Calculated properties

[rev-vdW-DF2] Po₃Bi₂, two-dimensional structure, bilayer, parallel stacking, Po above subsurface Po: electron affinity = 4.81 eV
[r2SCAN+D3(BJ)] WSTe, two-dimensional structure (remark: doubtful): electron affinity = 3.07 eV